First-principles data

## C4H9B5La2O15 (Cc)
r2SCAN+rVV10 results
hole effective mass at 19° from the c* axis: 10 mₑ
effective mass of holes at 19° to the a-axis: 17 mₑ
b-axis hole effective mass: 26 mₑ

## BaAgSb (P63/mmc)
r2SCAN+rVV10 results
ab-plane hole mass: 0.12 mₑ
m_h* along c: 0.61 mₑ

## NH4VO2(SO4)·3H2O (P21, monoclinic)
r2SCAN+rVV10 results
b-axis hole effective mass: 28 mₑ

## NaZnAsO4 (sodium zinc arsenate) (P63, hexagonal)
DFT-r2SCAN results
ab-plane hole mass: 28 mₑ
m_h* along c: 3.8 mₑ

## Bi2InNbO7 (Imma, orthorhombic)
DFT-r2SCAN results
m*_h,a: 1.7 mₑ
b-axis hole effective mass: 2.5 mₑ
m_h* along c: 12 mₑ

## CrF6Mo (R-3, rhombohedral)
r2SCAN+U results
ab-plane hole mass: 18 mₑ
m_h* along c: 8.0 mₑ

## O6TeVZn (C2/c, monoclinic)
DFT-r2SCAN results
b-axis hole effective mass: 4.0 mₑ
effective mass of holes at 8° to the a-axis: 12 mₑ
hole effective mass at 8° from the c* axis: 14 mₑ

## AgOSSb (Pbcm, orthorhombic)
DFT-r2SCAN results
m_h* along c: 1.4 mₑ
b-axis hole effective mass: 3.1 mₑ
m*_h,a: 9.9 mₑ

## Rb5Nb2S4Cl9 (Immm)
r2SCAN+rVV10 results
m*_h,a: 0.85 mₑ

## CsH2IS (Pmma, orthorhombic)
r2SCAN+rVV10 results
m_h* along c: 0.89 mₑ
b-axis hole effective mass: 1.3 mₑ
m*_h,a: 15 mₑ

## AgGaTe2 (silver gallium telluride) (I-42d, tetragonal)
r2SCAN+rVV10 results
ab-plane hole mass: 0.52 mₑ
m_h* along c: 0.26 mₑ

## CaSc2Te4 (Cmcm, orthorhombic)
r2SCAN+rVV10 results
m_h* along c: 0.25 mₑ
b-axis hole effective mass: 0.55 mₑ
m*_h,a: 1.0 mₑ

## Ba2Br8CsY (P2/m, monoclinic)
r2SCAN+rVV10 results
effective mass of holes at 7° to the a-axis: 0.72 mₑ
hole effective mass at 7° from the c* axis: 9.2 mₑ

## ordered Mg0.5Cd0.5Se (Pmn21, orthorhombic)
r2SCAN+rVV10 results
m*_h,a: 0.28 mₑ
m_h* along c: 1.9 mₑ

## CaN6Ti4 (Cmcm, orthorhombic)
DFT-r2SCAN results
m*_h,a: 0.55 mₑ
m_h* along c: 1.2 mₑ
b-axis hole effective mass: 1.3 mₑ

## Br2In2O5Ra3 (I4/mmm, tetragonal)
DFT-r2SCAN results
ab-plane hole mass: 0.63 mₑ

## Ag3Br6I2U (C2/m, monoclinic)
r2SCAN+U results
b-axis hole effective mass: 0.80 mₑ
effective hole mass along a direction tilted 18° from the normal to the b–c plane: 1.3 mₑ
effective hole mass along a direction tilted 18° from the c axis: 3.5 mₑ

## AgCuF8Sr2 (P-1, triclinic)
DFT-r2SCAN results
effective hole mass 6° away from the [1−10] direction: 10 mₑ
hole effective mass at 9° from the c* axis: 21 mₑ

## Bi2S4Sr (Pnma, orthorhombic)
r2SCAN+rVV10 results
m_h* along c: 0.77 mₑ
b-axis hole effective mass: 2.2 mₑ
m*_h,a: 2.7 mₑ

## FeMg14NiO16 (Pmmm, orthorhombic)
r2SCAN+U results
b-axis hole effective mass: 32 mₑ

## ordered Sr0.5Ca0.5I2 (P2/m, monoclinic)
r2SCAN+rVV10 results
m*_h,a: 0.45 mₑ
m_h* along c: 1.9 mₑ
b-axis hole effective mass: 1.9 mₑ

## AsSiTe3 (R-3, rhombohedral)
r2SCAN+rVV10 results
ab-plane hole mass: 0.47 mₑ
m_h* along c: 0.62 mₑ

## ordered Sr0.5Ca0.5O (P4/mmm, tetragonal)
DFT-r2SCAN results
ab-plane hole mass: 0.94 mₑ
m_h* along c: 4.2 mₑ

## Br6HgK2Tl2 (C2/m, monoclinic)
r2SCAN+rVV10 results
effective hole mass 5° away from the [101] direction: 0.67 mₑ
b-axis hole effective mass: 1.9 mₑ
effective hole mass 3° away from the [10−1] direction: 4.3 mₑ